At the DFT (r2SCAN) level, BeAg2SiS4 in I-4 (carriers: holes, per-atom: 0.1) shows a r2SCAN logarithmically averaged phonon energy ħω_log at a doping of 0.1 holes per atom of 12.9 meV. According to DFT (r2SCAN), DyNiCuSi2 in P4/nmm has an electron-phonon resistivity at 300 K of 11.1 uOhm cm. At the DFT-PBEsol level, Pt4ThSi in P6/mmm shows a total magnetic moment per atom of 0.00 Bohr magnetons per atom. According to r2SCAN's bands fitted to HSE06's (with spin-orbit coupling), LaCo4Sn3Sb9 in P1 has an electronic band gap used (HSE06 hybrid functional, spin-orbit effects included) of 0.12 eV.